First-principles data

crystal  symmetry  system  functional  computed gap between the highest occupied and lowest unoccupied levels [eV]
AlGa3NP3  P3m1  Zn(Ga) defect (next to 1 N), substitution level 1/12  BLYP+D3  0.000
MoS5Te3W3  P3m1  Sb(Te) defect (site 1 of 3), substitution level 1/9  optB88-vdW  0.000
CdHg3STe3  Pmm2  -  HSE  0.159
As5Ga2In6Sb3  Pm  Si(As) defect (site 3 of 5), substitution level 1/10  GGA-PBEsol  0.000